Compound, Space group, System, Functional, Remark, Result
Ca3Ir4Ge4, I-43m, DFT-r2SCAN optimised crystal structure, LAK, -, mean Fermi velocity 2.85 ×10⁵ m/s
hydrogen interstitial in low-density a-InGaZnO4 with a density of 4.75 g cm⁻³, -, "q = +1, hydroxyl site: O coordinated by Zn (1.96 Å), Zn (2.02 Å), In (2.52 Å), next O 3.31 Å away from H", DFT (r2SCAN), a learned potential made the glass; this method's wavenumbers just missed their lab check, harmonic O-H stretch wavenumber 3805 cm-1; O-H bond length 0.963 Å; Bader charge of H 0.59 e
Ag(100) + 0.8 Cl/nm² (adsorbed on the bare surface), -, simulation cell with a 1.33 nm² cross-section parallel to the surface, rev-vdW-DF2//r²SCAN+rVV10, r2SCAN+rVV10 missed its lab check on level shifts, work function 4.77 eV; change in work function from the unmodified surface 0.24 eV
the reaction TiF4* + AlH2* → AlH2F* + TiF3* on Al-terminated γ-TiAl(110), -, -, harmonic transition-state theory on rev-vdW-DF2, this method missed its lab check on barriers; a bond is so stretched that an adsorbate may be little more than its pieces, "log10 of the backward rate constant in s⁻¹ (300 °C, per site at unit coverages) 10.2"
bare RuAl(110) surface, -, "surface Al atom (bonded to 6 Ru and 2 Al, and to O of the adsorbate; 0.1 Å above the adsorbate-free surface's top heavy atom) beside intact adsorbed acetic acid, surface concentration Γ = 1.00 nm⁻²", r²SCAN+rVV10, -, shortest bond length Al-Ru 2.53 Å; longest bond length Al-Ru 2.68 Å; shortest bond length Al-Al 2.95 Å; longest bond length Al-Al 2.96 Å; bond length Al-O (to the adsorbate) 1.93 Å
MgO, Fm-3m, "Cu on Mg's site, in its lowest form at each charge", DFT (r2SCAN), the supercell may bias an open shell's anisotropy; not checked against measurements, "slope of the formation energy with tensile biaxial strain in the (001) plane (charge +1, Fermi level at the valence band top) 14 meV/%; slope of the formation energy with tensile strain under uniaxial stress along [110] (charge +1, Fermi level at the valence band top) 6 meV/%"
clean Si0.75Ge0.25(001)-2×1, -, "band of the Si-Si stretch of SiH bonded to two Cl and Si (mixed with the motion of the slab's own bonds; symmetric Si-Cl stretch of Cl bonded to Si; one mode per cell) at the reacting site after the step SiH2Cl2(g) → SiHCl2* + H* (at the two atoms of one dimer (bare Si and bare Si)), 2.4 nm² cell", r²SCAN+rVV10, "not checked against measurements; this method's intensities are noisy on Si and Ge, and weak ones by twofold or more; the product may have lower forms", "infrared intensity (per cell, field normal to the surface) 5.6 km/mol"
amorphous In2O3 (a-In2O3), -, "O atom (bonded to 4 In; 3.58 Å from the defect) at interstitial H (charge -1; as H on metal; nearest metals In at 1.9 Å, In at 2.0 Å, In at 2.9 Å, In at 3.1 Å and In at 3.1 Å)", LAK on r²SCAN geometries, such values missed their lab check; a learned potential made the glass; usually not the lowest form at this charge, quadrupole coupling C_Q of ¹⁷O 2.56 MHz
monoclinic ZrO2, P21/c, "Pb on Zr's site, charge -2, atom: Zr with 7 O at 1.96 to 2.28 Å, 4.0 Å from the defect", r²SCAN ΔSCF, "such values missed their lab check, which had only other elements", core-level Zr 3d binding-energy shift (relative to the perfect crystal) -0.61 eV; initial-state part of the Zr 3d shift (relative to the perfect crystal) -0.51 eV; final-state (screening) part of the Zr 3d shift (relative to the perfect crystal) -0.10 eV
GaN (gallium mononitride), P63mc, "substitutional Sn on the Ga site at a mixed-type threading dislocation with b = a + c, slip vector 1/3⟨11-23⟩, slip plane (1-100), line sense [0001], minimum-energy core found, single defect in a cell 10.4 Å long along the line", DFT (r2SCAN), this method missed its lab check in Si; may not be converged with the cell's size; the clean core glided as it trapped holes, "binding energy to the dislocation (positive if they attract, Fermi level 0.5 eV above the valence band) 0.93 eV; binding energy to the dislocation (positive if they attract, Fermi level 1.99 eV above the valence band) 1.73 eV"
the gas-phase dissociative electron attachment e⁻ + GaMe2(GeH3) → GaMe2 + GeH3⁻, -, -, PBE0-D3(BJ)//ωB97X-D3(BJ), not checked against measurements, thermochemical threshold energy at 0 K 1.27 eV
amorphous Al2O3 with an areal fluorine density of 7.2 atoms/nm², -, "etch step *AlF2 + *O + HF(g) + HF(g) → *AlF2-F + *O-H + HF(g) (HF splitting its H-F bond over AlF2 and O, with a second HF as the proton's relay), initial bond lengths of the site's one Al: Al–F 1.65 and 1.72 Å, Al–O 1.79 and 1.82 Å, 1.11 nm² surface cell", r²SCAN+rVV10, "one patch of a glass that a learned potential made; one site of one small amorphous model; the surface is metastable, as it has a lower form", "Al-F distance at the transition state (a bond that the reaction forms) 2.05 Å; F-H distance at the transition state (a bond that the reaction forms) 1.53 Å; O-H distance at the transition state (a bond that the reaction forms) 2.11 Å; F-H distance at the transition state (a bond that the reaction breaks, shorter of two) 0.95 Å; F-H distance at the transition state (a bond that the reaction breaks, longer of two) 0.97 Å; lower bound on the transition state's imaginary frequency 398 cm-1"